We ran r2SCAN+D3(BJ)-ATM+SOC on Na4H4TeSSe2 (No. 8) and found that its theoretical minimum vertical band gap is 3.249 eV.

We ran PBE0 on ordered In0.5Ga0.5Sb (No. 115) and found that its theoretical minimum vertical band gap is 0.898 eV. Experimentally, In0.5Ga0.5Sb (alloy, F-43m) has a band gap of 0.34 eV.

When SrMgSe2 (R-3m) (+0.5% biaxial strain in the (0001) plane) is calculated with HSE06, the theoretical minimum vertical band gap is 3.137 eV.

When Cd3MgS2Se2 (No. 156) is calculated with HSE06, the theoretical minimum vertical band gap is 2.061 eV.